DFT results

At the r²SCAN+rVV10 level, scandium trichloride (R-3) shows a mean on-site interatomic force constant (IFC) for Sc of 171 N/m and a mean on-site interatomic force constant (IFC) for Cl of 83 N/m. According to r²SCAN+U, MgTi2VO6 (R3) has a mean on-site interatomic force constant (IFC) for Mg of 174 N/m, a mean on-site interatomic force constant (IFC) for Ti of 332 N/m, a mean on-site interatomic force constant (IFC) for V of 241 N/m and a mean on-site interatomic force constant (IFC) for O of 201 N/m. According to DFT (r2SCAN), Mg3MoN4 (C2/m) has a mean on-site interatomic force constant (IFC) for Mg of 159 N/m, a mean on-site interatomic force constant (IFC) for Mo of 702 N/m and a mean on-site interatomic force constant (IFC) for N of 267 N/m. At the DFT (r2SCAN) level, BiGaO3 (Pcca) shows a mean on-site interatomic force constant (IFC) for Bi of 217 N/m, a mean on-site interatomic force constant (IFC) for Ga of 329 N/m and a mean on-site interatomic force constant (IFC) for O of 197 N/m.